First-principles data

CaSi/Si(100) stack, with segregated Li | DFT-r2SCAN | interface energy: 0.37 J/m²
V2H on AlGaAs2(110) | DFT-r2SCAN | interface energy: 1.02 J/m²
Ti2Ga3/InAlP2(001) stack | DFT-r2SCAN | interface energy: 0.32 J/m²
Zr3Au on GaP(110) | DFT-r2SCAN | interface energy: -1.16 J/m²
Ni3Ge/ZnO(10-10) stack | DFT-r2SCAN | interface energy: 1.55 J/m²
Ti5Sn3/InAlAs2(001) stack | DFT-r2SCAN | interface energy: -0.01 J/m²
OsO2 on CdSe(0001) | DFT-r2SCAN | interface energy: 0.14 J/m²
RhSi/Si(110) stack, with segregated In | DFT-r2SCAN | interface energy: 1.18 J/m²
ZrSi2 on Si(001), with segregated Au | DFT-r2SCAN | interface energy: 0.92 J/m²
TiOs on InGaAs2(110) | DFT-r2SCAN | interface energy: 0.97 J/m²
Zr3Ga2 on diamond(110) | DFT-r2SCAN | interface energy: 3.10 J/m²
ZrNi2Ga/InGaAs2(001) stack | DFT-r2SCAN | interface energy: 0.27 J/m²